Calculated properties

When trigonal Pt<sub>2</sub>PdMn<sub>3</sub> (space group P3m1) is calculated with r2SCAN (remark: not the ground state), the volume is 15 Å³/atom.

We ran N12-SX on trigonal Ti<sub>3</sub>SSe<sub>3</sub>Te<sub>2</sub> (space group P3m1) (in the Hf<sub>3</sub>SSe<sub>3</sub>Te<sub>2</sub> lattice) (remark: doubtful: the average over energy may be far from the value at the Fermi level itself, and can even change the other way) and found that its density of states within about 0.2 eV of the Fermi level is 0.167 states/eV per atom.

We ran PBEsol on cubic Pd<sub>6</sub>Cu<sub>2</sub>B (space group Fm-3m) and found that its formation energy is -0.1 eV/atom.

We ran PBEsol on LaPbO2Br (space group I4mm) and found that its elastic Debye temperature is 210.2 K.

When orthorhombic ZrNbCN (space group Pmma) is calculated with PBEsol, the volume is 11 Å³/atom.

When Nb10Si7 (space group P-31m) is calculated with PBEsol (remark: without LO-TO splitting), the highest zone-center phonon frequency is 445 cm-1.

We ran PBEsol+U on FeZn3O4 (space group Amm2) (spins up-up-down) and found that its net magnetic moment is 0.2 μB/atom.

We ran PET-OMAD-S (machine-learned potential) on tetragonal ordered ZnSn₀.₅Si₀.₅Sb₂ (space group I4̄) and found that its shear modulus (Hill average) is 25.40 GPa, its Young's modulus (Hill average) is 65.33 GPa, its elastic constant C11 is 72.86 GPa, its elastic constant C12 is 40.02 GPa, its elastic constant C13 is 39.79 GPa and its elastic constant C33 is 73.24 GPa.

We ran r2SCAN on MnCo3Te2Se2 (space group Cmm2) (remark: doubtful; without LO-TO splitting) and found that its highest zone-center phonon frequency is 252 cm-1.

We ran r2SCAN on Ba2SrCaSe3S (space group C2/m) (C2/m order with 42% unlike pairs) and found that its volume is 32 Å³/atom.

When RbNiO6I (space group P312) is calculated with r2SCAN, the shear modulus (Hill average) is 30.91 GPa, the Young's modulus (Hill average) is 79.39 GPa, the elastic constant C11 is 174.9 GPa, the elastic constant C12 is 67.83 GPa and the elastic constant C13 is 22.01 GPa.

When monoclinic NbP<sub>2</sub> (niobium diphosphide) (space group C2/m) ((001) plane strained biaxially by +2%) is calculated with N12, the energy relative to the unstrained cell is 12.18 meV/atom and the mean in-plane stress, positive in tension is 6.501 GPa.

We ran HSE06 on tetragonal BaZnBiSb (space group I4/mmm) and found that its formation energy is -0.7 eV/atom.

When monoclinic CsBiF<sub>4</sub> (space group C2) is calculated with HSE06 (remark: doubtful: it relaxed to a cell whose proportions differ from the given one's by over 8%), the computed band gap is 6.3 eV.

We ran PBEsol on BaZrPb2O6 (space group P4mm) (remark: doubtful) and found that its hole mass (harmonic mean over directions) is 0.944 m_e.

When cubic RbBaP (space group F-43m) (in the KBaP lattice) is calculated with HSE06+BSE, the median energy of the optical transitions is 3.695 eV.